The 30-degree Shockley partial in InAs (F-43m) (Burgers vector 1/6⟨112⟩, line along ⟨110⟩, glide plane (111), core structure: glide set, with its core atoms paired along the line, dipole array with cores 21 Å apart) was studied in r2SCAN meta-GGA (remark: not checked against measurements; the cell has little or no gap, so it may not be converged), where its most acute bond angle at the indium core equals 89 degrees and its maximum bond angle at the In core equals 128 degrees.
Within r2SCAN meta-GGA, the intrinsic Frank partial in GaSb (F-43m) (Burgers vector 1/3⟨111⟩, line along ⟨110⟩, fault plane (111), lowest core structure found, dipole array with cores 18 Å apart) (remark: not checked against measurements) is found to have a most acute bond angle at the gallium core of 89 degrees, a maximum bond angle at the Ga core of 145 degrees, a min. ΔV_Voronoi/V_bulk, Ga core of -6.9 % and a maximum change in atomic Voronoi volume relative to bulk at the Ga core of 18.4 %.
Within r2SCAN meta-GGA, the perfect screw dislocation in BP (F-43m) (Burgers vector 1/2⟨110⟩, line along ⟨110⟩, core structure: shuffle set, in the middle of a six-membered ring, dipole array with cores 16 Å apart) (remark: not checked against measurements) is found to have a lower end of the bond-angle range in the core region of 93 degrees, an upper limit of the bond-angle range at the core of 127 degrees, a minimum Voronoi atomic volume deviation from the bulk value in the core region of -2.0 % and a maximum Voronoi volumetric strain of an atom in the core, relative to bulk of 3.0 %.
The perfect dislocation of pure screw character in GaAs (F-43m) (Burgers vector 1/2⟨110⟩, line along ⟨110⟩, core structure: glide set, reconstructed with a double period, dipole array with cores 20 Å apart) was studied in r2SCAN meta-GGA (remark: not checked against measurements), where its lower end of the bond-angle range in the core region equals 91 degrees, its upper limit of the bond-angle range at the core equals 127 degrees, its minimum Voronoi atomic volume deviation from the bulk value in the core region equals -3.6 % and its maximum Voronoi volumetric strain of an atom in the core, relative to bulk equals 5.7 %.